{"compound": "ordered W₀.₅Mo₀.₅O₂", "space_group": "R3m", "method": "DFT-LDA", "harmonic average of the effective mass of holes over crystal directions [m₀]": 0.442}
{"compound": "Ta₂O₅", "space_group": "Cmmm", "method": "GGA-PBEsol", "remark": "doubtful", "orientation-averaged phonon thermal conductivity at room temperature [W m-1 K-1]": 14.07, "orientation-averaged phonon thermal conductivity at room temperature for isotopically pure material [W m-1 K-1]": 14.08, "experiment": "Ta2O5 (phase not stated): thermal conductivity 0.12 W/(m K) (cross-plane, 0.5-2.0 um sputtered film on silicon)"}